DFT results

Compound, Case, Theory, Remark, Energy relative to AbA Bc stacking [meV per unit cell], Interlayer spacing between the facing atomic planes [Å], Electrostatic potential step (vacuum above minus below) [mV]
parallel bilayer of boron phosphide on WS2 midway between AbA Bc and AbA Ca stacking, "site letters run upward, cations lowercase and anions uppercase, layers constrained to equal in-plane lattice constants", DFT (LDA), not checked against measurements, 30.27, 3.406, 170.9